Simulation summary

* low-density non-crystalline InGaZnO4 (mass density 5.53 g/cm³), O atom (bonded to 1 Ga and 2 Zn; to 1 Ga and 3 Zn without the defect; 3.40 Å from the defect) at interstitial H (charge +1; as a hydroxyl; nearest metals Zn at 2.4 Å, Zn at 2.4 Å, Zn at 2.4 Å, Ga at 2.4 Å and In at 2.7 Å): r²SCAN (remark: such values missed their lab check; a learned potential made the glass) quadrupole coupling C_Q of ¹⁷O 3.86 MHz, field-gradient asymmetry η 0.34